r2SCAN+rVV10 gives the 1L α-In2Se3 (tetrahedral In down)/Zn(10-10) interface a shift of the vacuum level caused by the 2D overlayer of 1.27 eV.

r2SCAN+rVV10 gives the 1L GaS/Zn(10-10) interface a shift of the vacuum level caused by the 2D overlayer of -0.0863 eV.